| crystal | symmetry | case | theory | remark | result | expt. |
|---|---|---|---|---|---|---|
| monoclinic NaOH(010) slab | - | 5.1-Å-thick slab | PBEsol | - | EA 1.72 eV | - |
| TlPd5As | P4/mmm, no. 123 | neutral antisite Tl on the Pd sublattice (TlPd) (12-fold site), supercell of 28 atoms | LDA | - | D(E) averaged from about 0.4 eV below to about 0.4 eV above E_F 0.302 states/eV per atom | - |
| Ga3In2PAs4(11-20) slab | R3m, no. 160 | 6.1-Å-thick slab | r2SCAN | - | calculated electronic band gap 0.68 eV | - |
| PbS | P6_3mc, no. 186 | neutral F interstitial defect (F_i), in the lead-rich limit, using a cell of 36 atoms | SCAN | doubtful: it includes the strain energy of another functional's geometry | formation energy -2.33 eV | - |
| ordered Ga0.5Al0.5Sb | R3m, no. 160 | - | PBE | - | calculated gap between the highest occupied and lowest unoccupied levels 0.159 eV | - |
| GaTlSSe | - | neutral antisite Tl on the Ga sublattice (TlGa) in a sheet, 36-atom host supercell, chemical potentials taken from the elemental phases | PBE | doubtful | formation energy 0.15 eV | - |
| L21 FeRu2Si(110) slab | - | 8.3-Å-thick slab | PBE | - | total magnetic moment per atom 0.86 μ_B/atom | - |
| Ge2SbBiSe5 | P3m1, no. 156 | ultrathin sheet, layer number N = 1 | rev-vdW-DF2 | doubtful | EA 4.88 eV | - |
| fcc Ca | Fm-3m | (110) surface, 9.8 Å film | PBE | - | average nearest-neighbor distance ⟨d_NN⟩ 3.860 angstrom; height difference between the highest and lowest nuclei in the film 7.701 angstrom; separation of the closest pair of atoms 3.851 angstrom | - |
| GaSb | - | neutral missing Ga atom (VGa), in the gallium-rich limit, using a cell of 32 atoms | LDA | doubtful: it includes the strain energy of another functional's geometry | formation energy 1.60 eV | - |
| Ga3In2As2N3 | C2, no. 5 | - | PBEsol | - | mean atomic volume 16.8 Å^3/atom | - |
| gamma-InSe | - | Cd incorporated on the In sublattice (CdIn) (site 1 of 2), sublattice concentration 1/14 | LDA | doubtful: it includes the strain energy of another functional's geometry | energy of substitution 0.67 eV | - |
| W(110) slab | - | 11.2-Å-thick slab | BLYP+SOC | - | electron work function 4.44 eV | work function = 5.25 eV ((110) face, clean surface) |
| Sn3S2Se4 | P3m1, no. 156 | Br incorporated on the Se sublattice (BrSe) (site 4 of 4), sublattice concentration 1/16 | optB88-vdW | doubtful: it includes the strain energy of another functional's geometry | energy of substitution -0.81 eV | - |
| ZrO2 | Pca21 | (010) surface, 15.3 Å film | r2SCAN | - | EA 3.43 eV | ZrO2 (phase not stated): electron affinity = 2.5 eV |
| chalcopyrite ZnGeAs2(110) slab | I-42d, no. 122 | 10.2-Å-thick slab | PBE | - | VBM depth below vacuum 4.96 eV | - |